Calculated properties

* CsLiTiCl6 (P312): r2SCAN with spin–orbit coupling r2SCAN gap with the coupling 2.60 eV
* Li5CuSe3 (C2/c): r2SCAN with spin–orbit coupling r2SCAN gap with the coupling 2.08 eV